Calculated properties

- amorphous HfO$_2$ with 6.7×10¹⁴ OH/cm², reaction [C2H5O]* + Hf(NEtMe)4 → NEtMe* + [C2H5O]Hf(NEtMe)3 (Hf(NEtMe)4 = tetrakis(ethylmethylamido)hafnium) at a full inhibitor layer of ethanol (bound by EtOH + OH* → C2H5O* + H2O; 5.9 per nm²), less one molecule per cell,, 10 Pa gas pressure, 1.19 nm² cell: transition-state theory on optB88-vdW//r2SCAN+rVV10 (remark: not checked against measurements; crowded by its periodic images; from a constrained structure, not a true saddle; one patch of a glass that a learned potential made; the separated products may be too high; with estimated vibrations) log10(r$_{net}$ / s⁻¹) per site at 150 °C, competing reactions neglected -15.5, log10(r$_{net}$ / s⁻¹) per site at 250 °C, competing reactions neglected -13.4, log10(r$_{net}$ / s⁻¹) per site at 350 °C, competing reactions neglected -12.0
- bare Cu(111), reaction Ru(EtCp)2 → C14H17Ru* + H* (by C-H scission; Ru(EtCp)2 = bis(ethylcyclopentadienyl)ruthenium) at a full inhibitor layer of butylsilane (bound by SiH3(nBu) → SiC4H11* + ½ H2; 6.1 per nm²), 1.48 nm² cell, gas at 10 Pa: transition-state theory on optB88-vdW//r2SCAN+rVV10 (remark: not checked against measurements; a surface atom is drawn up, over an unknown barrier; from a constrained structure, not a true saddle; with estimated vibrations) Arrhenius activation energy of the reaction from the adsorbed state at 250 °C 4.59 eV, log10 of the first-order rate constant for reaction of the adsorbed species, in s⁻¹, at 250 °C -30.4, base-10 logarithm of the reactive sticking coefficient, 250 °C -43.1